Computed values

Compound	Symmetry	System	Method	Result
Sc-Co-Cu compound Sc3CoCu2	Cmmm	(010) face, 6.7-Å-thick slab	r2SCAN meta-GGA	computed band gap 0.00 eV
BaCu2HfSe4	I222	(001) surface, 12.7 Å film	HISS	ionization potential (IP) 6.11 eV